PBEsol on r²SCAN+rVV10 geometries predicts that a (111) superlattice composed of the perovskites SrTiO₃ and SrHfO₃ (2 and 2 cation planes in turn, stress-free, space group Pc, pseudocubic axes a ≤ b ≤ c) (remark: this method missed its lab check) has an electronic dielectric constant along a of 5.25, a clamped-ion permittivity along the b axis of 5.27 and an ε_∞ (E ∥ c) of 5.27.